NbLi2F6 in No. 162, (11-20) slab, 9.9 Å film
functional: HSE06
density of states N(E) averaged over approximately E_F ± 0.2 eV: 0.553 states/eV per atom

ZnPd2Fe in No. 123, (110) slab, 5.9 Å film
functional: HSE12s
work function Φ: 4.4 eV

Sn4As3Se in No. 65
functional: r²SCAN
V/N: 24 Å^3/atom

Sn8AuCu in No. 21
functional: BEEF-vdW
density of states N(E) averaged over approximately E_F ± 0.4 eV: 0.449 states/eV per atom